{"formula": "RbInSiTe4", "sg": "P21/m", "xc": "r2SCAN+rVV10", "per-atom electron population of the occupied Rb(4p) states": 6.0, "occupied Rb 4p band center relative to the valence band maximum [eV]": -11.72, "per-atom electron population of the occupied In(5s) states": 1.1, "occupied In 5s band center relative to the valence band maximum [eV]": -6.07, "per-atom electron population of the occupied In(5p) states": 1.7, "per-atom electron population of the occupied Si(3p) states": 2.5}